compound; symmetry; case; method; remark; result
Ag4Au3Mg2; C2/m; -; PET-OMat-S (machine-learned potential); without LO-TO splitting; highest optical phonon frequency at Γ 216 cm⁻¹
Al3GaN2PSb; Amm2; -; LDA; -; average DOS within approximately ±0.4 eV of the Fermi level 0.193 states/eV per atom
CoCuO3; R-3; neutral antisite Co on the Cu sublattice, 40-atom cell; r2SCAN; -; largest local magnetic moment (spin contribution) 0.849 μ_B
AlCoRh2; Fm-3m; (110) slab, 6.3 Å film; PBEsol; -; "average DOS within approximately ±0.2 eV of the Fermi level 1.289 states/eV per atom; degree of spin polarisation around EF -54.97 %; largest local magnetic moment (spin contribution) 2.086 μ_B"
Cu2SeSnTe3Zn; Cm; neutral missing Cu atom, 32-atom cell, from the pure elements; r2SCAN; -; energy of formation 0.42 eV
W2TiMoS8; P3m1; -; r2SCAN+D3(BJ); -; "lattice constant a 3.202 Å; c lattice constant 24.56 Å"
ClH2La; R-3m; 2D sheet, 1 layer; PBEsol+D3; -; valence band maximum below the vacuum level 5.87 eV
Al8NiZr2; P4/mmm; neutral missing Al atom (site 2 of 3), 33-atom cell, from the pure elements; LDA; doubtful: it includes the strain energy of another functional's geometry; energy of formation 1.39 eV
V2RhPt3; Pmm2; -; r2SCAN; -; "lattice constant a 2.717 Å; b-axis lattice constant 3.728 Å; c lattice constant 8.407 Å; density ρ 15.40 g/cm^3; average nearest-neighbour interatomic distance 2.660 Å; closest atom–atom distance 2.634 Å"
calcium carbonate-IIIb; -; (010) slab, 12.1 Å film; HISS; -; calculated band-gap energy 7.30 eV
Ag3Cs4CuO4; Fmm2; -; MACE-MPA-0 (machine-learned potential); -; bulk modulus K 23 GPa
CuO3S; C2/m; substitutional F on the O site (2-fold site), 1 in 18; r2SCAN+D4; -; "calculated largest energy gap near the Fermi level 1.329 eV; calculated electronic gap between occupied and empty levels 0.000 eV"
Cd3HgZn3S7; R3m; neutral Zn vacancy (site 1 of 3), 42-atom cell; HISS; doubtful: the moment doesn't fit the electron count, so bands are partly filled on this k-mesh; "calculated largest energy gap near the Fermi level 1.297 eV; calculated electronic gap between occupied and empty levels 0.000 eV; total magnetic moment per cell 1 μ_B; largest local magnetic moment (spin contribution) 0.551 μ_B"
CoF6Rh; R-3; (11-20) slab, 9.9 Å film; r2SCAN; -; largest local magnetic moment (spin contribution) 2.994 μ_B
Zn3Ga2Si3N8; Cmm2; -; B1WC; -; "calculated largest energy gap near the Fermi level 1.637 eV; calculated electronic gap between occupied and empty levels 1.637 eV"
BaBi2F12; P-1; -; HSE06+D3(BJ); -; calculated minimum direct band gap 4.888 eV
tin sesquiselenide; R-3m; -; rVV10; -; "average DOS within approximately ±0.2 eV of the Fermi level 0.472 states/eV per atom; Voigt–Reuss–Hill shear modulus 7.19 GPa; Young's modulus (Voigt–Reuss–Hill average) 20.38 GPa; second-order elastic constant C11 69.66 GPa; second-order elastic constant C12 34.50 GPa; second-order elastic constant C13 31.55 GPa"
ordered GeSe0.5Te0.5; Pmc2_1; 2D sheet, 2 layers; r2SCAN+rVV10; doubtful: the cells may differ in a second way, such as a distortion that only some of them made, so their differences needn't come from the stated change; calculated band-gap energy 0.66 eV
NpAl4; Imma; (100) surface, 6.6 Å film; PBEsol; not the ground state; work function φ 3.71 eV
ordered AlP0.4Sb0.6; Imm2; neutral missing Sb atom (site 2 of 2), 30-atom cell; r2SCAN; -; "total magnetic moment per cell 1 μ_B; largest local magnetic moment (spin contribution) 0.126 μ_B"
Ag8Pt; I4/mmm; (001) slab, 8.0 Å film; HSE06; -; work function φ 4.21 eV
La3Sn4Y; Cm; -; r2SCAN+SOC; -; average volume per atom 31.1 Å³/atom
CdI4V; C2/m; 2D sheet, 2 layers; HSE12s; -; calculated band-gap energy 2.74 eV
scandium monosulfide; P6_3/mmc; (10-10) slab, 9.2 Å film; SCAN+rVV10; -; work function φ 3.68 eV